Simulation summary

We ran LAK on r²SCAN geometries on an O atom (bonded to 3 In and 1 Ga; 3.49 Å from the defect) at an O vacancy holding one H (charge -1; as H on metal; the missing O was bonded to 1 In, 1 Ga and 1 Zn; nearest metals Zn at 1.6 Å, In at 2.0 Å, Ga at 2.5 Å, Zn at 3.1 Å and Zn at 3.5 Å) in a-InGaZnO4 cooled at a rate of 270 × 10¹² K/s (remark: such values missed their lab check; a learned potential made the glass; it may ionize in a larger cell; metals trap two of the electrons, and in HSE06 such forms are almost never as stable as charge +1; includes a lasting rearrangement of the glass) and found that its ¹⁷O NMR quadrupolar coupling parameter C_Q is 3.12 MHz.